First-principles data

- a bilayer of HfSSe (Se-Hf-S from the bottom) on HfSe2 in AbC BaC stacking, sites lettered from the bottom, anions in capitals, strained to a common lattice: rev-vdW-DF2 (remark: not checked against measurements) electrostatic potential step (vacuum above minus below) -48.8 mV, interlayer shear mode of rigid layers 12.2 cm-1, interlayer breathing mode of rigid layers 28.0 cm-1